Simulation summary

orthorhombic TiW (Cmmm)
functional: r²SCAN
states at Fermi level with spin-orbit coupling: 1.08 per eV per atom
cohesive energy with spin-orbit coupling: 6.12 eV/atom

orthorhombic HfVSi (Pnma)
functional: r²SCAN
states at Fermi level with spin-orbit coupling: 0.59 per eV per atom
cohesive energy with spin-orbit coupling: 5.86 eV/atom